- orthorhombic Mn1 Pd5 (Cmmm): DFT-PBEsol formation energy -0.14 eV/atom